{"formula": "RbLiCdSe2", "sg": "I-4m2", "xc": "PET-OMAD-S (machine-learned potential)", "volume [Å³ per atom]": 26}
{"formula": "tetragonal Ti₃Ni₅", "sg": "P4/mmm, No. 123", "xc": "SevenNet-l3i5 (machine-learned potential)", "volume [Å³ per atom]": 13}
{"formula": "rhombohedral RbCrF₆", "sg": "R3̄, No. 148", "xc": "MACE-MPA-0+D3(BJ) (machine-learned potential)", "remark": "doubtful", "volume [Å³ per atom]": 18}
{"formula": "orthorhombic C₂N₂H₅Cl", "sg": "Cmc2₁, No. 36", "xc": "rVV10", "volume [Å³ per atom]": 11}
{"formula": "PrNi2In", "sg": "Pmma", "xc": "DFT-PBEsol", "volume [Å³ per atom]": 18}
{"formula": "tetragonal Tl₂ZnSiTe₄", "sg": "I4̄2m, No. 121", "xc": "DFT-PBEsol", "volume [Å³ per atom]": 29}
{"formula": "NaCl-type barium polonide", "xc": "MS2", "volume [Å³ per atom]": 46}
{"formula": "orthorhombic Zn₇S₃Te₂Se₂", "sg": "Imm2, No. 44", "xc": "DFT-PBEsol", "volume [Å³ per atom]": 22}